Computed values

Formula	System	Method	Remark	Relative energy ΔE referenced to 0.75 perovskite SrTiO3 and 0.25 perovskite BaZrO3 [meV per formula unit]
periodic (001) heterostructure of alternating SrTiO3 and BaZrO3 perovskite layers	alternating 3 and 1 cation planes, zero stress	HSE06 on r2SCAN+rVV10 geometries	not checked against measurements	114.3